Computed values

amorphous HfO2 surface with OH groups at a density of 6.7 nm⁻², following the adsorption step Ru(PhEt)(Et-chd) + O-H* → O-Ru(PhEt)(Et-chd·H)*, reaction Ru(PhEt)(Et-chd·H)* + H2 → Ru(Et-chd·H)(H2)* + PhEt (with further changes of bonds), 1.19 nm² of surface per supercell
functional: optB88-vdW//r2SCAN+rVV10
remark: not checked against measurements; a lower path may exist; one patch of a glass that a learned potential made; the precursor's own reaction is doubtful; the saddle covers only part of the step
ETS − EIS, with the adsorbed state as initial state (IS): 1.22 eV
apparent barrier (transition state vs. separated reactants): 1.03 eV

bare tungsten(110), reaction [C3H2N2]H* + MoCl5 → [C3H2N2]MoCl4* + HCl at a full inhibitor layer of imidazole (bound by imidazole → C3H3N2* + ½ H2; 6.1 per nm²), 1.48 nm² of surface per supercell
functional: optB88-vdW//r2SCAN+rVV10
remark: not checked against measurements; from a constrained structure, not a true saddle; the adsorbed precursor is ionized, so this holds only at about one per cell
ETS − EIS, with the adsorbed state as initial state (IS): 2.49 eV